When rhombohedral MoSSe (space group R3m) is calculated with HSE06+D3, the average electron effective mass is 0.58 m₀.
We ran PBEsol on Cu2AlBSe4 (space group I-4) and found that its average electron effective mass is 0.13 m₀.
When monoclinic AlGa2S3 (space group Cm) is calculated with rev-vdW-DF2, the average electron effective mass is 0.32 m₀.
We ran optB88-vdW on Pb4SnSSe4 (space group C2/m) (remark: doubtful) and found that its average electron effective mass is 0.12 m₀.
We ran r²SCAN+D3(BJ) on a two-dimensional structure of trigonal TeAsCl (space group P3m1) (thickness 1 layer) and found that its average electron effective mass is 0.17 m₀.
We ran r2SCAN on monoclinic Ba2ZnAsSb (space group P21/m) (remark: doubtful) and found that its average electron effective mass is 0.27 m₀.
When trigonal RaCd2P2 (space group P-3m1) is calculated with r2SCAN, the average electron effective mass is 0.10 m₀.
We ran r2SCAN on trigonal HgZn2S2Se (space group P3m1) and found that its average electron effective mass is 0.12 m₀.
We ran PBEsol on tetragonal Rb2PoCl6 (space group I4/m) and found that its average electron effective mass is 0.72 m₀.
We ran LDA on rhombohedral CaZnAsCl (space group R-3m) and found that its average electron effective mass is 0.14 m₀.
When trigonal Ca2MgS3 (space group P-3m1) is calculated with PBEsol, the average electron effective mass is 0.43 m₀.
We ran rVV10 on a two-dimensional structure of monoclinic ordered WS1.5Te0.5 (space group P2/m) (thickness 1 layer) and found that its average electron effective mass is 0.46 m₀.
When monoclinic ordered AlP0.4As0.6 (space group C2) is calculated with LDA (remark: doubtful), the average electron effective mass is 0.34 m₀.
We ran r2SCAN on monoclinic ordered Cd0.25Mg0.5Zn0.25S (space group C2) and found that its average electron effective mass is 0.24 m₀.
We ran HISS on triclinic ordered In0.5Ga0.5BAs2 (space group P1) (remark: doubtful) and found that its average electron effective mass is 0.22 m₀.
When tetragonal LiAg2PSe4 (space group I-42m) is calculated with PBEsol, the average electron effective mass is 0.15 m₀.
We ran r²SCAN+D3(BJ) on orthorhombic Cs2PdTeSe (space group Pmc21) and found that its average electron effective mass is 0.75 m₀.
We ran r²SCAN+D3(BJ) on Mg2GeO4 (space group P-3m1) and found that its average electron effective mass is 0.40 m₀.
We ran PBEsol on monoclinic ordered Sr0.5Ca1.5GeS4 (space group C2) and found that its average electron effective mass is 0.57 m₀.
We ran HSE06+D3 on a sheet of Sb2SSe2 (space group R3m) (2 layers) and found that its average electron effective mass is 0.13 m₀.
When hexagonal CsLuTe2 (space group P63/mmc) is calculated with r2SCAN, the average electron effective mass is 0.44 m₀.
When cubic K2NaIrH6 (space group Fm-3m) is calculated with r2SCAN, the average electron effective mass is 0.49 m₀.
When monoclinic Mg2ZnCd3SeSTe4 (space group Cm) is calculated with r2SCAN, the average electron effective mass is 0.14 m₀.
We ran SCAN+rVV10 on orthorhombic Ca2PtO4 (space group Pbam) and found that its average electron effective mass is 0.92 m₀.